DFT results

* bare (111)-oriented rhodium surface, ordered monolayer of the amine C6H7N (R-NH2 → RNH2*, R = phenyl), Γ = 4.02 molecules nm⁻², 2/cell: rev-vdW-DF2 mean count of surface attachment bonds 1 per molecule, mean bonding distance between nitrogen in the molecule and rhodium in the surface 2.19 Å